DFT results

| formula | system | theory | remark | initial-state contribution to the In 1s binding energy shift from the average over In atoms in the defect-free film [eV] | initial-state indium 1s core-electron binding energy minus that of the same atom without the defect [eV] |
|---|---|---|---|---|---|
| amorphous multicomponent oxide with In, Ga and Zn cations in a mole ratio of 2:2:1 | In atom (bonded to 6 O; 2.60 Å from the defect) at interstitial H (charge -1; as a hydroxyl; nearest metals Ga at 2.3 Å, In at 2.6 Å, In at 2.7 Å, Ga at 2.7 Å and In at 2.9 Å) | r2SCAN meta-GGA | not checked against measurements; a learned potential made the glass; the structure isn't a minimum in HSE06; metals trap two of the electrons, and in HSE06 such forms are almost never as stable as charge +1; without the cell's charged background, about 0.2 eV higher per unit of positive charge; with the core hole its sign may differ | -0.24 | -0.22 |
| amorphous multicomponent oxide with In, Ga and Zn cations in a mole ratio of 2:1:1 | In atom (bonded to 5 O; 3.13 Å from the defect) at an O vacancy (charge 0; the missing O was bonded to 3 In; nearest metals In at 1.7 Å, In at 1.9 Å, In at 2.3 Å, In at 3.1 Å and Ga at 3.3 Å) | r2SCAN meta-GGA | not checked against measurements; a learned potential made the glass; with the core hole its sign may differ | 0.05 | 0.02 |
| amorphous InGaZnO4 with a low mass density of 5.53 g cm⁻³ | In atom (bonded to 6 O; 3.30 Å from the defect) at interstitial H (charge +1; as a hydroxyl; nearest metals In at 2.6 Å, In at 2.6 Å, Zn at 2.8 Å, Ga at 3.0 Å and Ga at 3.0 Å) | r2SCAN meta-GGA | not checked against measurements; a learned potential made the glass; without the cell's charged background, about 0.2 eV higher per unit of positive charge; with the core hole its sign may differ | 0.49 | 0.12 |
| amorphous In-Ga oxide (In:Ga = 1:1) | In atom (bonded to 4 O; to 6 O without the defect; 2.63 Å from the defect) at an O vacancy (charge 0; the missing O was bonded to 1 In and 2 Ga; nearest metals Ga at 1.4 Å, Ga at 1.6 Å, In at 2.6 Å, In at 3.8 Å and In at 3.9 Å) | r2SCAN meta-GGA | not checked against measurements; a learned potential made the glass; with the core hole its sign may differ | 0.35 | 0.38 |
| In-Zn-O in the amorphous phase (In:Zn at. ratio 5:1) | In atom (bonded to 6 O; 3.65 Å from the defect) at an O vacancy holding two H (charge 0; as two H on metals; the missing O was bonded to 3 In; nearest metals In at 2.0 Å, In at 2.1 Å, In at 2.3 Å, In at 2.8 Å and In at 3.3 Å) | r2SCAN meta-GGA | not checked against measurements; a learned potential made the glass; with the core hole its sign may differ | -0.36 | 0.01 |
| amorphous multicomponent oxide with In, Ga and Zn cations in a mole ratio of 3:1:1 | In atom (bonded to 5 O; 3.31 Å from the defect) at an O vacancy (charge 0; the missing O was bonded to 2 In and 1 Zn; nearest metals In at 1.7 Å, Zn at 1.8 Å, In at 1.9 Å, In at 3.3 Å and Zn at 3.3 Å) | r2SCAN meta-GGA | not checked against measurements; a learned potential made the glass; it may ionize in a larger cell; includes a lasting rearrangement of the glass; with the core hole its sign may differ | 0.09 | 0.13 |
| amorphous In-Ga-Zn oxide (In:Ga:Zn = 2:1:2) | In atom (with a share of the trapped electrons; neighbours O at 2.16, 2.18, 2.32 and 2.36 Å; nearest metal In at 2.90 Å; 5.51 Å from the defect) at interstitial H (charge -1; as a hydroxyl; nearest metals In at 2.6 Å, In at 2.6 Å, Zn at 2.7 Å, Zn at 2.8 Å and Zn at 3.0 Å) | r2SCAN meta-GGA | not checked against measurements; a learned potential made the glass; it may ionize in a larger cell; metals trap two of the electrons, and in HSE06 such forms are almost never as stable as charge +1; includes a lasting rearrangement of the glass; without the cell's charged background, about 0.2 eV higher per unit of positive charge; with the core hole its sign may differ | 0.32 | -0.10 |
| In-Ga-O in the amorphous phase (In:Ga at. ratio 1:5) | In atom (bonded to 6 O; 3.70 Å from the defect) at an O vacancy holding one H (charge -1; as H on metal; the missing O was bonded to 3 Ga; nearest metals Ga at 1.6 Å, In at 1.8 Å, Ga at 2.1 Å, Ga at 3.1 Å and Ga at 3.4 Å) | r2SCAN meta-GGA | not checked against measurements; a learned potential made the glass; metals trap two of the electrons, and in HSE06 such forms are almost never as stable as charge +1; without the cell's charged background, about 0.2 eV higher per unit of positive charge; with the core hole its sign may differ | -0.47 | 0.11 |